First-principles data

Calculations on the 13 O atoms (those within 4 Å of the defect) at an O vacancy (charge 0; the missing O was bonded to 1 In, 1 Ga and 1 Zn; nearest metals Ga at 1.5 Å, In at 1.8 Å, Zn at 2.5 Å, Ga at 3.3 Å and Ga at 3.5 Å) in amorphous multicomponent oxide with In, Ga and Zn cations in a mole ratio of 1:4:1 with DFT (r2SCAN) (remark: not checked against measurements; a learned potential made the glass) yield a mean initial-state O 1s binding-energy shift (relative to the same atoms without the defect) of -0.06 eV.
Calculations on the 11 O atoms (those within 4 Å of the defect) at interstitial H (charge -1; as H on metal; nearest metals Ga at 1.6 Å, In at 2.1 Å, Ga at 2.8 Å, Ga at 2.8 Å and Ga at 2.8 Å) in a-InGaO (In:Ga = 1:2) with DFT (r2SCAN) (remark: not checked against measurements; a learned potential made the glass; usually not the lowest form at this charge; without the cell's charged background, about 0.2 eV higher per unit of positive charge) yield a mean initial-state O 1s binding-energy shift (relative to the same atoms without the defect) of -0.14 eV.
Calculations on the 12 non-hydroxyl O atoms (those within 4 Å of the defect) at interstitial H (charge +1; as a hydroxyl; nearest metals In at 2.5 Å, In at 2.6 Å, In at 2.6 Å, In at 2.7 Å and In at 3.2 Å) in amorphous multicomponent oxide with In, Ga and Zn cations in a mole ratio of 10:1:1 with DFT (r2SCAN) (remark: not checked against measurements; a learned potential made the glass; without the cell's charged background, about 0.2 eV higher per unit of positive charge) yield a mean initial-state O 1s binding-energy shift (relative to the same atoms without the defect) of 0.15 eV.
Calculations on the 13 O atoms (those within 4 Å of the defect) at an O vacancy (charge +2; the missing O was bonded to 4 Ga; nearest metals Ga at 2.1 Å, Ga at 2.2 Å, Ga at 2.3 Å, Ga at 2.5 Å and Ga at 3.4 Å) in amorphous Ga2O3 with DFT (r2SCAN) (remark: not checked against measurements; a learned potential made the glass; without the cell's charged background, about 0.2 eV higher per unit of positive charge) yield a mean initial-state O 1s binding-energy shift (relative to the same atoms without the defect) of 0.48 eV.
Calculations on the 12 non-hydroxyl O atoms (those within 4 Å of the defect) at interstitial H (charge -1; as a hydroxyl; nearest metals Zn at 2.4 Å, Zn at 2.5 Å, In at 2.9 Å, Zn at 3.0 Å and In at 3.1 Å) in amorphous In-Zn oxide (In:Zn = 1:2) with DFT (r2SCAN) (remark: not checked against measurements; a learned potential made the glass; it may ionize in a larger cell; metals trap two of the electrons, and in HSE06 such forms are almost never as stable as charge +1; includes a lasting rearrangement of the glass; without the cell's charged background, about 0.2 eV higher per unit of positive charge) yield a mean initial-state O 1s binding-energy shift (relative to the same atoms without the defect) of -0.07 eV.
With DFT (r2SCAN), we obtain for the 20 O atoms (those within 4 Å of the defect) at an O vacancy with one H 3.9 Å away (charge -1; as H on metal; the missing O was bonded to 2 In and 1 Zn; the metals nearest to the vacant site are Ga at 1.1 Å, Zn at 1.8 Å, Zn at 2.0 Å, In at 3.3 Å and Zn at 3.4 Å) in amorphous multicomponent oxide with In, Ga and Zn cations in a mole ratio of 3:1:1 (remark: not checked against measurements; a learned potential made the glass; it may ionize in a larger cell; metals trap two of the electrons, and in HSE06 such forms are almost never as stable as charge +1; without the cell's charged background, about 0.2 eV higher per unit of positive charge) a mean initial-state O 1s binding-energy shift (relative to the same atoms without the defect) of -0.09 eV.
Calculations on the 11 O atoms (those within 4 Å of the defect) at an O vacancy (charge 0; the missing O was bonded to 1 Ga and 2 Zn; nearest metals Ga at 1.5 Å, Zn at 1.5 Å, Zn at 1.9 Å, Ga at 3.0 Å and Zn at 3.3 Å) in a-GaZnO (Ga:Zn = 1:2) with DFT (r2SCAN) (remark: not checked against measurements; a learned potential made the glass) yield a mean initial-state O 1s binding-energy shift (relative to the same atoms without the defect) of 0.01 eV.
Calculations on the 12 non-hydroxyl O atoms (those within 4 Å of the defect) at interstitial H (charge -1; as a hydroxyl; nearest metals Ga at 2.3 Å, Ga at 2.5 Å, In at 2.6 Å, In at 3.1 Å and In at 3.2 Å) in amorphous multicomponent oxide with In, Ga and Zn cations in a mole ratio of 3:2:1 with DFT (r2SCAN) (remark: not checked against measurements; a learned potential made the glass; metals trap two of the electrons, and in HSE06 such forms are almost never as stable as charge +1; includes a lasting rearrangement of the glass; without the cell's charged background, about 0.2 eV higher per unit of positive charge) yield a mean initial-state O 1s binding-energy shift (relative to the same atoms without the defect) of -0.22 eV.